Compound & Symmetry & System & Theory & Remark & Result \\
\hline
Nb$_5$Si$_3$Ti & R3, no. 146 & - & PET-OMat-S (machine-learned potential) & without LO-TO splitting & top zone-centre optical mode 399 1/cm \\
Pb2LiCuS2F2 & P-4m2 & - & TM & - & theoretical E$_g$ 1.11 eV \\
Cd$_3$Hg$_2$S$_4$Se & Imm2, no. 44 & - & r2SCAN meta-GGA & doubtful & ΔE$_f$ -0.42 eV/atom \\
BeZnSnGeP4 & Ama2 & - & DFT-LDA & doubtful: it includes the strain energy of another functional's geometry & total energy with respect to the I-4-ordered phase 27.68 meV/atom \\
Ge$_4$PbS$_3$Te$_2$ & I4mm, no. 107 & - & rSCAN & doubtful: it includes the strain energy of another functional's geometry & ΔE$_f$ -0.16 eV/atom \\
Pb$_5$SnTe$_6$ & C2/m, no. 12 & - & DFT-LDA & - & theoretical smallest direct gap 0.325 eV \\
BaSr2MgTe4 & P2/m & - & r2SCAN meta-GGA & - & volume per atom 36.7 Å3/atom \\
SbCl5 & P21/c & at 3 GPa & HSE06+D3(BJ) & doubtful & m$_e$* 2.19 mₑ \\
CoPd$_2$Si$_4$Ti$_2$ & P-3m1, no. 164 & -0.8% uniaxial strain along [11-20] & r²SCAN+rVV10 & - & volume per atom 15.3 Å3/atom \\
GeMg$_4$O$_5$ & I4/mmm, no. 139 & - & WC & - & theoretical E$_g$ 0.00 eV \\
AsTe & Fm-3m, no. 225 & - & AM05 & - & ΔE$_f$ 0.07 eV/atom \\
BaCuZnAl & R3m & - & HSE06 hybrid DFT & - & electronic density of states near the Fermi level (within about 0.2 eV) 0.411 states/eV per atom; average Fermi velocity 5.919 10⁵ m/s \\